Computed values

NiPd4Au [Pmmm] / DFT (r2SCAN) / net magnetic moment μ 0.3 Bohr magnetons per atom
NiRh [C2/m] / DFT (r2SCAN) / Bader partial charge averaged over Ni sites 0.17 e / Bader partial charge averaged over Rh sites -0.17 e